With RPBE at r²SCAN's lattice, we obtain for the H_i–Cl_O center in dicopper oxide (Pn-3m) (charge -2, C1 symmetry, local vibrational mode: the 2nd highest of 3, mainly a stretch of Cu-H) (remark: the structure may be metastable in r2SCAN) a wave number within the harmonic approximation of 1079 cm^-1.

Calculations on the Be_Ga–B_Ga center in gallium(III) nitride (charge 0, Cs symmetry, local vibrational mode: the highest of 11, shared by the defect's Be and B) with RPBE at r²SCAN's lattice yield a wave number within the harmonic approximation of 809 cm^-1.

Calculations on the band of the antisymmetric Si-C stretch of CH3 bonded to Si (mixed with the rock of CH3 bonded to Si; 2 modes per cell) at the reacting site after the step O-H* + SiMe3(NMe2) → O-SiMe3* + HNMe2 on AlN(10-10), with one OH on each top Al and one H on each top N (0.9 nm² cell) with rev-vdW-DF2 (remark: the product may have lower forms) yield a mean harmonic wavenumber weighted by IR intensity of 663 cm^-1.

Calculations on the Si_Y–Si_Y center in cubic yttrium(III) oxide (charge +2, C1 symmetry, local vibrational mode: the 8th highest of 8) with r2SCAN meta-GGA (remark: its lab check passed, but had no case like this) yield a wave number within the harmonic approximation of 731 cm^-1 and a harmonic frequency with ³⁰Si replacing ²⁸Si at both Si sites of the defect of 726 cm^-1.

With HSE06 at r²SCAN's lattice, we obtain for the N_P–Mg_Ga center in gallium(III) phosphide (charge -1, C3v symmetry, local vibrational mode: the 2nd highest of 3, mainly a stretch of Mg-N) a harmonic vibrational frequency (64-site supercell, single k-point) of 503 cm^-1.

Calculations on the band of the O-H stretch of weakly hydrogen-bonded OH bonded to Si (2 modes per cell) at the reacting site after the step O-H* + SiMe3(NMe2) → O-SiMe3* + HNMe2 on Si0.5Ge0.5(100) dimer row with OH on Si and H on Ge in every dimer, alternating side to side (1.2 nm² per periodic cell) with r²SCAN+rVV10 (remark: one random arrangement of the alloy; the product may have lower forms) yield a mean harmonic wavenumber weighted by IR intensity of 3760 cm^-1 and a harmonic freq. (deuterated, H → D) of 2737 cm^-1.

With r²SCAN+rVV10, we obtain for the band of the Ga-O stretch of O bonded to Ga and Si (mixed with the symmetric Si-O stretch of O bonded to Ga and Si; the lower in wavenumber of 2 such; one mode per cell) at the reacting site after the step O-H* + O-SiMe2(NMe2)* → (O)2SiMe2* + HNMe2 (earlier: SiMe2(NMe2)2 binds at O-H and loses NMe2 as HNMe2) on a-InGaZnO4 surface at a coverage of 6.9 OH/nm² (1.2 nm² per periodic cell) (remark: such values missed their lab check in r2SCAN+rVV10; one small patch, and a learned potential made the glass; the product may have lower forms) a wave number (harmonic) of 525 cm^-1 and a harmonic freq. (deuterated, H → D) of 508 cm^-1.

Calculations on a gain peak (mostly the bend of CH bonded to two C and O) in the infrared difference spectrum (after less before, reacting groups only, field normal to the surface, 20 cm-1 line width) of the step AlMe2(OiPr) → AlMe(OiPr)* + Me* on pristine Ru(0001) (1.0 nm² per periodic cell) with r²SCAN+rVV10 (remark: such values missed their lab check in r2SCAN+rVV10; the product may have lower forms) yield a wave number (harmonic) of 1344 cm^-1.

Calculations on the band of the scissor of NH2 bonded to two Hf (2 modes per cell) at the reacting site before the step N-H* + MoO2Cl2 → N-MoO2Cl* + HCl on aminated monoclinic HfO2(001) with 3.8 bridging NH2 and 3.8 bridging OH per nm² (1.1 nm² per periodic cell) with r²SCAN+rVV10 (remark: such values missed their lab check in r2SCAN+rVV10) yield a mean harmonic wavenumber weighted by IR intensity of 1560 cm^-1 and a harmonic freq. (deuterated, H → D) of 1148 cm^-1.

Calculations on the band of the antisymmetric Mo-F stretch of F bonded to Mo (mixed with the bend of OH bonded to two Al; the higher in wavenumber of 2 such; 2 modes per cell) at the reacting site after the step O-H* + MoF6 → O-MoF5* + HF on OH-terminated α-Al2O3(0001) with 15.3 bridging OH nm⁻² (1.4 nm² per periodic cell) with r²SCAN+rVV10 (remark: such values missed their lab check in r2SCAN+rVV10; the product may have lower forms; less sure, as it couples to atoms that were held) yield a mean harmonic wavenumber weighted by IR intensity of 613 cm^-1.

Calculations on the band of the Si-O stretch of O bonded to Ru and Si (one mode per cell) at the reacting site before the step O-Ru(EtCp)* + N2H4 → O-Ru(NHNH2)* + EtCpH (earlier: Ru(EtCp)(dmpd) binds at O-H and loses dmpd as Hdmpd; dmpd = 2,4-dimethylpentadienyl) on α-cristobalite SiO2(101) with 4.9 single silanols per nm² (1.6 nm² cell) with r²SCAN+rVV10 (remark: such values missed their lab check in r2SCAN+rVV10) yield a wave number (harmonic) of 1017 cm^-1 and a harmonic freq. (deuterated, H → D) of 1015 cm^-1.

Calculations on the band of the bend of CH bonded to two C and Pt (the 4th highest in wavenumber of 4 such; one mode per cell) at the reacting site after the step Pt(MeCp)Me3 → C9H15Pt* + H* (Pt(MeCp)Me3 dissociates at a C-H bond of the ring's methyl) on bare Ir(111) (1.0 nm² cell) with r²SCAN+rVV10 (remark: such values missed their lab check in r2SCAN+rVV10; the product may have lower forms) yield a wave number (harmonic) of 817 cm^-1 and a harmonic freq. (deuterated, H → D) of 619 cm^-1.

Calculations on the band of the skeletal bend at N bonded to two C and two Zr (mixed with the antisymmetric Zr-N stretch of N bonded to two C and two Zr; skeletal bend at Zr bonded to N and six O; the lower in wavenumber of 2 such; one mode per cell) at the reacting site after the step SiMe3(NMe2) → SiMe3* + NMe2* on bare (-111) surface of monoclinic ZrO2 (1.3 nm² per periodic cell) with rev-vdW-DF2 (remark: such values missed their lab check in r2SCAN+rVV10; the product may have lower forms; less sure, as it couples to atoms that were held) yield a wave number (harmonic) of 359 cm^-1.

Calculations on the H_i–Si_Ge center in argutite (germanium oxide) (charge +1, Cs symmetry, local vibrational mode: the highest of 4, mainly a stretch of O-H) with r2SCAN meta-GGA (remark: rough, as the stretch pulls hard on its neighbours) yield a wave number within the harmonic approximation of 3334 cm^-1, a wavenumber ν̃ in the harmonic approximation for ²H on the defect's H site of 2428 cm^-1 and a ¹⁸O-labelled mode wavenumber in the harmonic approximation (label replacing one ¹⁶O at 0.99 Å from the H of the defect) of 3323 cm^-1.

With RPBE at r²SCAN's lattice, we obtain for Y on La's site next to interstitial H in hexagonal La2O3 (P-3m1) (charge +1, C1 symmetry, local vibrational mode: the highest of 3, mainly a stretch of O-H) (remark: rough, as the stretch pulls hard on its neighbours) a wave number within the harmonic approximation of 3290 cm^-1.

With r2SCAN meta-GGA, we obtain for the H_i–H_i center in aluminium arsenide (charge 0, nearly D2d symmetry, local vibrational mode: the highest of 3, mainly a stretch of H-H) a wave number within the harmonic approximation of 3949 cm^-1, a harmonic vibrational frequency (64-site supercell, single k-point) of 3967 cm^-1 and a harmonic vibrational frequency of the doubly deuterated defect (both H → D) of 2794 cm^-1.